Simulation summary

PBEsol+U predicts that cubic zirconium vanadate [Pa-3, no. 205] has a computed largest spacing between adjacent energy levels near the Fermi level of 2.696 eV and a computed HOMO-LUMO energy gap ΔE<sub>HL</sub> of 2.696 eV. Measurements on it find an optical gap of 2.05 eV (ceramic, 298 K, UV-vis absorption).

DD-r²SCANH predicts that a Sn dopant on a S site (4-fold site) in silver aluminum sulfide [P3m1, no. 156] (1 out of 18) (remark: doubtful: the run may have ended in a false, metastable or unconverged electronic or spin state) has a computed largest spacing between adjacent energy levels near the Fermi level of 0.667 eV, a computed HOMO-LUMO energy gap ΔE<sub>HL</sub> of 0.000 eV, a net spin magnetisation per cell of 0.250 μB and a largest local spin magnetic moment μ<sub>spin</sub> of 0.066 μB. Experiment gives undoped AgAlS2 (chalcopyrite, I-42d) a band gap of 3.13 eV.

HSE predicts that Re substituting for Mg in zinc-blende MgSe [F-43m] (1 in 27) has a computed largest spacing between adjacent energy levels near the Fermi level of 1.831 eV, a net spin magnetisation per cell of 1 μB and a largest local spin magnetic moment μ<sub>spin</sub> of 0.679 μB. In the lab, undoped MgSe (zincblende, F-43m) shows a band gap of 4.0 eV.

HSE gives S substituting for Se (site 2 of 4) in Li2ZnSnSe4 [Pc] (1 in 16) a computed largest spacing between adjacent energy levels near the Fermi level of 2.649 eV and a computed HOMO-LUMO energy gap ΔE<sub>HL</sub> of 2.649 eV. Measurements on undoped Li2ZnSnSe4 (monoclinic, Pc) find a band gap of 2.0 eV.

B3LYP predicts that Cd<sub>2</sub>Sn<sub>4</sub>Zn<sub>2</sub>O<sub>7</sub>N [Cm, no. 8] (intermediate defect pair) has a computed largest spacing between adjacent energy levels near the Fermi level of 1.626 eV and a computed HOMO-LUMO energy gap ΔE<sub>HL</sub> of 1.626 eV.

HSE gives a Cr dopant on a vanadium site in TaVO<sub>5</sub> [Pnma, no. 62] (1 out of 4) (remark: doubtful) a computed largest spacing between adjacent energy levels near the Fermi level of 1.907 eV.

WC predicts that a Br dopant on a S site in KLiS [P6<sub>3</sub>/mmc, no. 194] (1 out of 8) has a computed largest spacing between adjacent energy levels near the Fermi level of 2.209 eV and a computed HOMO-LUMO energy gap ΔE<sub>HL</sub> of 0.000 eV.

HSE predicts that FrRb<sub>3</sub>Se<sub>2</sub> [P-4m2, no. 115] has a computed largest spacing between adjacent energy levels near the Fermi level of 2.344 eV and a computed HOMO-LUMO energy gap ΔE<sub>HL</sub> of 2.344 eV.

DD-RSH-CAM gives KNbO3 [Amm2] a computed largest spacing between adjacent energy levels near the Fermi level of 4.436 eV and a computed HOMO-LUMO energy gap ΔE<sub>HL</sub> of 4.436 eV.

HSE predicts that Ba substituting for Sr in SrBi2O6 [P-31m] (1 in 6) has a computed largest spacing between adjacent energy levels near the Fermi level of 2.757 eV and a computed HOMO-LUMO energy gap ΔE<sub>HL</sub> of 2.757 eV. In the lab, undoped SrBi2O6 (P-31m) shows an optical gap of 2.0 eV (diffuse reflectance).

DD-r²SCANH gives a neutral vacant Br site (15-fold site) in Sr<sub>7</sub>H<sub>12</sub>Br<sub>2</sub> [P-6, no. 174] (supercell of 63 atoms) a computed largest spacing between adjacent energy levels near the Fermi level of 2.741 eV, a computed HOMO-LUMO energy gap ΔE<sub>HL</sub> of 2.055 eV, a net spin magnetisation per cell of 1 μB and a largest local spin magnetic moment μ<sub>spin</sub> of 0.013 μB.

r²SCAN0 gives Ga substituting for Si in SiO2 [R-3] (16.7% Ga) a computed largest spacing between adjacent energy levels near the Fermi level of 4.746 eV, a computed HOMO-LUMO energy gap ΔE<sub>HL</sub> of 3.270 eV, a net spin magnetisation per cell of 1 μB and a largest local spin magnetic moment μ<sub>spin</sub> of 0.436 μB. In the lab, undoped SiO2 (phase not stated) shows a band gap of 9.0 eV (indirect).